Calculated properties

bare monoclinic ZrO2(-111), I atom (bonded to Si, and to Zr of the surface) of intact adsorbed SiH2I2, coverage 0.75 per nm²
functional: r2SCAN+rVV10
remark: partly dissociated, with a bond stretched by over 18%; at best metastable, as a reacted form is lower
I–Si bond length: 2.55 Å
I–Zr(surf) bond length: 3.35 Å
height h above the top non-H atom of the adsorbate-free slab: 1.9 Å